Calculated properties

Formula  Space group  Functional  Remark  Highest zone-center phonon [cm⁻¹]
SnGe  F-43m  LDA  without LO-TO splitting  239